Simulation summary

compound & symmetry & system & experiment & theory & remark & result \\
\hline
Bi$_{2}$Ba$_{2}$O$_{2}$Te$_{3}$(010) & C2/m & 6.5 Å film & - & r²SCAN & doubtful & work function Φ 4.08 eV \\
Ga2AlAs2Sb & Pm & neutral As vacancy (site 4 of 4), 24-atom cell & - & AM05 & doubtful & cell spin magnetic moment 0.000 μB; max. atomic spin moment m$_{s}$ 0.000 μB \\
ordered CaBr$_{1.5}$Cl$_{0.5}$ & Pm & Cu dopant on a Ca site ($\mathrm{Cu_{Ca}}$) (next to 5 Br and 1 Cl), 1 in 8 & - & PBEsol & - & cell spin magnetic moment 1 μB; max. atomic spin moment m$_{s}$ 0.459 μB \\
titanium silicide TiSi & Cmcm & (010) face, 14.0 Å film & - & LDA & - & N(E) within ~0.2 eV of E$_{F}$ 0.835 states/eV per atom \\
PbFAt & - & Sb dopant on a Pb site ($\mathrm{Sb_{Pb}}$) in a sheet, 1 in 8 & - & PBEsol & - & energy of substitution 2.06 eV \\
Y-Ni-In compound Y$_{3}$NiIn$_{5}$ & - & (10$\bar{1}$0)-oriented film, about 13 Å thick (on the ordered crystal's own axes), with Ga for the outermost In & - & r²SCAN & - & work function Φ 3.60 eV \\
ordered Al$_{0.25}$Ga$_{0.75}$Te$_{0.5}$S$_{0.25}$Se$_{0.25}$ & Cm & - & - & r2SCAN+D3(BJ) & - & hole eff. mass (directional harmonic avg.) 0.383 m_e \\
Sr2CaGeTe4 & P2/m & - & - & PET-OMat-S (machine-learned potential) & - & V/N 34.1 Å^3/atom \\
WCr & P4/nmm & (001) surface, 12.0 Å film & - & r²SCAN & - & N(E) within ~0.2 eV of E$_{F}$ 0.973 states/eV per atom \\
As2Te3 & - & neutral As vacancy in a sheet, 35-atom cell & - & WC & - & work function Φ 4.98 eV \\
magnesium nickel oxide MgNiO$_{3}$ & Pnma & (001) face, 7.3 Å film & - & HSE06 & - & calculated band gap 1.08 eV \\
Ti-Re-Pd-Cu compound TiRe$_{3}$Pd$_{10}$Cu$_{2}$ & Pmmm & - & - & BEEF-vdW & - & magnetic moment per atom 0.49 Bohr magnetons per atom \\
MgCd2SeTe2 & P3m1 & Sb substituting for Te (site 4 of 4), 1 in 12 & - & PBEsol & doubtful: the moment doesn't fit the electron count, so bands are partly filled on this k-mesh & cell spin magnetic moment 0.555 μB; max. atomic spin moment m$_{s}$ 0.112 μB \\
Au-Cu-In-Sn compound Au$_{2}$Cu$_{3}$InSn$_{6}$ & R$\bar{3}$ & neutral antisite In on the Au sublattice ($\mathrm{In_{Au}}$), 24-atom cell & - & PBEsol & - & N(E) within ~0.4 eV of E$_{F}$ 0.390 states/eV per atom \\
bct Sn(001) & I4/mmm & 6.7 Å film & Sn (β, tetragonal, I41/amd): work function 4.38 eV (photoelectric) & MGGAC & doubtful & work function Φ 4.32 eV \\
beta-MoGe$_{2}$ & - & Ta dopant on a Ge site ($\mathrm{Ta_{Ge}}$), 1 in 18 & - & rev-vdW-DF2 & doubtful: it includes the strain energy of another functional's geometry & energy of substitution 0.86 eV \\